| Crystal | Space group | System | Theory | Result |
|---|---|---|---|---|
| cubic CsPbBr3 | Pm-3m | +1.5% biaxial strain in the (001) plane, other dimensions held | PBE | calculated smallest direct gap 1.793 eV |
| FeNi₄Ag₃O₈ | C2/m | - | PBE+U | unit-cell edge length a 10.54 angstrom; b-axis lattice constant 6.195 angstrom; cell length c 6.614 angstrom; lattice parameter β (conventional cell) 126.2 deg |
| Na₆CSe | Pmmm | in the unit cell of Na₆CS | PBEsol | density of states within about 0.2 eV of the Fermi energy 0.284 states/eV per atom |
| calcite-type NiCO₃ | - | shear strain of +3% between the [112̄0] and [11̄00] directions | mBJ | calculated smallest direct gap 5.195 eV |